Formula & Space group & Case & Theory & Remark & Ionization potential [eV] & observed \\
\hline
ordered Al₀.₂₅In₀.₇₅Se & P1 & nanosheet, 2 layers thick & r2SCAN+D3(BJ) & doubtful & 5.60 & - \\
KInTe2 & I4/mcm & (101) surface, 8.3 Å film & DFT (PBEsol) & - & 4.72 & - \\
stishovite (SiO₂) & - & (101) facet, slab thickness = 6.8 Å & PBE+D4 & - & 7.29 & SiO2 (amorphous): ionisation energy 9.4 eV \\
Na4SnS4 & P-421c & (001) surface, 10.4 Å film & DFT (PBE) & - & 5.64 & - \\